DFT results

r²SCAN+rVV10 shifted to the HSE06 gap predicts that C14H30N4O10 (P-1) has an onset of direct absorption at 1 per μm of 4.49 eV, a computed onset above band gap of 0.00 eV, an onset of direct absorption at 10 per μm of 4.49 eV, a direct absorption at 589 nm of 0.00 per μm and an efficiency of an ideal solar cell 0.5 μm thick by direct absorption of 0.0 %.
r²SCAN+rVV10 shifted to the HSE06 gap predicts that C₁₂H₁₇AlK₄O₁₈ (P1̄, triclinic) has an onset of direct absorption at 1 per μm of 6.35 eV, a computed onset above band gap of 0.17 eV, an onset of direct absorption at 10 per μm of 7.04 eV, a direct absorption at 589 nm of 0.00 per μm and an efficiency of an ideal solar cell 0.5 μm thick by direct absorption of 0.0 %.
r²SCAN shifted to the HSE06 gap gives TCP (P2₁/c, monoclinic) an onset of direct absorption at 1 per μm of 7.40 eV, a computed onset above band gap of 1.03 eV, an onset of direct absorption at 10 per μm of 8.08 eV, a direct absorption at 589 nm of 0.00 per μm and an efficiency of an ideal solar cell 0.5 μm thick by direct absorption of 0.0 %.
r²SCAN shifted to the HSE06 gap predicts that K2U3O8(IO3)4 (P-1) has an onset of direct absorption at 1 per μm of 4.11 eV, a computed onset above band gap of 0.06 eV, an onset of direct absorption at 10 per μm of 4.68 eV, a direct absorption at 589 nm of 0.00 per μm and an efficiency of an ideal solar cell 0.5 μm thick by direct absorption of 0.0 %.
r²SCAN+rVV10 shifted to the HSE06 gap gives TlIn₂NpI₆ (R3, rhombohedral) an onset of direct absorption at 1 per μm of 3.23 eV, a computed onset above band gap of 0.35 eV, an onset of direct absorption at 10 per μm of 3.90 eV, a direct absorption at 589 nm of 0.00 per μm and an efficiency of an ideal solar cell 0.5 μm thick by direct absorption of 1.6 %.
r²SCAN shifted to the HSE06 gap predicts that NaCaLuH₆ (P6̄, hexagonal) has an onset of direct absorption at 1 per μm of 4.79 eV, a computed onset above band gap of 0.56 eV, an onset of direct absorption at 10 per μm of 4.84 eV, a direct absorption at 589 nm of 0.00 per μm and an efficiency of an ideal solar cell 0.5 μm thick by direct absorption of 0.0 %.
r²SCAN+U+rVV10 shifted to the HSE06 gap predicts that ScVCl₆ (C2/c, monoclinic) has an onset of direct absorption at 1 per μm of 2.99 eV, a computed onset above band gap of 0.08 eV, an onset of direct absorption at 10 per μm of 4.12 eV, a direct absorption at 589 nm of 0.00 per μm and an efficiency of an ideal solar cell 0.5 μm thick by direct absorption of 1.5 %.
r²SCAN shifted to the HSE06 gap gives ErScO₂Se (P2₁/m, monoclinic) (remark: 4f levels left out) an onset of direct absorption at 1 per μm of 3.80 eV, a computed onset above band gap of 0.50 eV, an onset of direct absorption at 10 per μm of 4.37 eV, a direct absorption at 589 nm of 0.00 per μm and an efficiency of an ideal solar cell 0.5 μm thick by direct absorption of 0.2 %.